DFT results

When orthorhombic RuCuAl2 (space group Cmmm) is calculated with PET-MAD-S 1.6 (machine-learned potential), the energy of formation is -0.60 eV/atom. When orthorhombic BiNbO4 (space group Cmmm) is calculated with PBE, the calculated band gap is 1.47 eV. Experimentally, BiNbO4 (phase not stated) has a band gap of 2.6 eV.